{"formula": "K2TlInO4", "sg": "P2/m, No. 10", "xc": "MACE-MPA-0+D3(BJ) (machine-learned potential)", "formation energy [eV atom⁻¹]": -1.56}
{"formula": "As4Se4I3Br", "sg": "Cm, No. 8", "xc": "MACE-MPA-0+D3(BJ) (machine-learned potential)", "formation energy [eV atom⁻¹]": -0.38}
{"formula": "MgSb2", "sg": "I4122", "xc": "optB86b-vdW", "formation energy [eV atom⁻¹]": -0.18}
{"formula": "Ta2Mo3VC3", "sg": "P3m1, No. 156", "xc": "r2SCAN", "formation energy [eV atom⁻¹]": -0.39}
{"formula": "Hg2PI2", "sg": "P-1, No. 2", "xc": "r²SCAN+D3(BJ)", "formation energy [eV atom⁻¹]": -0.35}
{"formula": "LiAlPb2O6", "sg": "R3", "xc": "PBEsol", "formation energy [eV atom⁻¹]": -1.63}
{"formula": "AlZrZnSn", "sg": "Pmmm", "xc": "PET-MAD-S 1.6 (machine-learned potential)", "formation energy [eV atom⁻¹]": -0.36}
{"formula": "BaMgCd", "sg": "P-6m2, No. 187", "xc": "PBEsol", "formation energy [eV atom⁻¹]": -0.18}
{"formula": "Ca2La2Al3GaSi4", "sg": "Cm", "xc": "r²SCAN+SOC", "remark": "doubtful: it includes the strain energy of another functional's geometry", "formation energy [eV atom⁻¹]": -0.58}
{"formula": "Ba3BiO", "sg": "Pm-3m, No. 221", "xc": "rMS-RPBEl", "formation energy [eV atom⁻¹]": -1.45}
{"formula": "PtNi3Si2", "sg": "P4mm, No. 99", "xc": "HSE06", "formation energy [eV atom⁻¹]": -0.65}
{"formula": "barium digermanate", "sg": "P-1, No. 2", "xc": "r²SCAN+D3(BJ)", "remark": "doubtful: it includes the strain energy of another functional's geometry", "formation energy [eV atom⁻¹]": -2.23}
{"formula": "InGa4Al3N8", "sg": "R3m, No. 160", "xc": "r²SCAN+rVV10", "remark": "doubtful: it includes the strain energy of another functional's geometry", "formation energy [eV atom⁻¹]": -0.94}
{"formula": "Zr3RhAl3Ge2", "sg": "P-62m", "xc": "HSE06", "remark": "doubtful: it includes the strain energy of another functional's geometry", "formation energy [eV atom⁻¹]": -0.86}
{"formula": "MgCuInSn", "sg": "P3m1, No. 156", "xc": "r²SCAN+SOC", "formation energy [eV atom⁻¹]": -0.06}
{"formula": "Cu4Fe2SiGeS8", "sg": "Pm", "xc": "PBEsol", "formation energy [eV atom⁻¹]": -0.40}
{"formula": "CGe8Si3", "sg": "P3m1, No. 156", "xc": "PET-OMAD-S (machine-learned potential)", "formation energy [eV atom⁻¹]": 0.23}
{"formula": "sodium auride", "sg": "Cmcm, No. 63", "xc": "r2SCAN", "formation energy [eV atom⁻¹]": -0.31}
{"formula": "CsCaBrCl2", "sg": "P4/mbm, No. 127", "xc": "PBEsol", "formation energy [eV atom⁻¹]": -2.28}
{"formula": "Hf3ScAg4", "sg": "I4mm, No. 107", "xc": "SOGGA11", "formation energy [eV atom⁻¹]": -0.13}
{"formula": "Ti3GaC2 MAX phase", "xc": "PBEsol", "formation energy [eV atom⁻¹]": -0.90}
{"formula": "NbCr3", "sg": "Immm, No. 71", "xc": "LDA", "remark": "doubtful: it includes the strain energy of another functional's geometry", "formation energy [eV atom⁻¹]": 0.13}
{"formula": "InGaAlP3", "sg": "Pmm2, No. 25", "xc": "r²SCAN+D4", "remark": "doubtful: it includes the strain energy of another functional's geometry", "formation energy [eV atom⁻¹]": -0.52}
{"formula": "TiTaNbIr", "sg": "F-43m, No. 216", "xc": "r²SCAN+SOC", "formation energy [eV atom⁻¹]": -0.54}